Computed values

Compound; Symmetry; Case; Functional; Mean density of states in a window of roughly ±0.2 eV centred on EF [states/eV per atom]; Spin polarisation in the vicinity of the Fermi level [%]; Largest atomic spin magnetic moment [μB]
FePd4; R-3m; on the lattice of FeCu4; PBE+rVV10L; 1.034; -6.40; 2.700